Gd6C3Cl5 [C2/m] / DFT (PBE) / total magnetic moment per atom 0.00 μB per atom
Hf2Ru6B [Fm-3m, No. 225] / DFT (r2SCAN) / ρ_calc 12.64 g/cm^3 / cohesive energy 6.71 eV per atom / DOS(EF) 1.08 per eV per atom